{"formula": "defect complex of an oxygen vacancy and an added nitrogen atom near the a-Al2O3/a-InGaZnO4 heterointerface", "case": "distance from interface 2 into the amorphous Al2O3: 2.0 Å", "xc": "HISS", "remark": "one site in one model; not checked against measurements", "binding energy (positive if bound) relative to a free N atom (charge 0 before and after) [eV]": 5.69}
{"formula": "an O vacancy with added N near the interface of amorphous HfO2 on amorphous In3GaZn2O8", "case": "0.5 Å into the amorphous In3GaZn2O8 from interface 2", "xc": "HISS", "remark": "one site in one model; not checked against measurements", "binding energy (positive if bound) relative to a free N atom (charge +1 before and after) [eV]": 4.27, "binding energy (positive if bound) relative to a free N atom (charge 0 before and after) [eV]": 4.37}
{"formula": "an O vacancy with added N near the interface of amorphous SiO2 on amorphous InGaZnO4 (model 2)", "case": "0.5 Å into the amorphous InGaZnO4 from interface 2", "xc": "r2SCAN", "remark": "one site in one model; not checked against measurements", "binding energy (positive if bound) relative to a free N atom (charge +1 before and after) [eV]": 4.60, "binding energy (positive if bound) relative to a free N atom (charge 0 before and after) [eV]": 4.97}
{"formula": "defect complex of an oxygen vacancy and an added nitrogen atom near the a-HfO2/a-In2O3 heterointerface", "case": "distance from interface 1 into the amorphous HfO2: 5.4 Å", "xc": "HISS", "remark": "one site in one model; includes a wider rearrangement of the stack; not checked against measurements", "binding energy (positive if bound) relative to a free N atom (charge +1 before and after) [eV]": 4.91}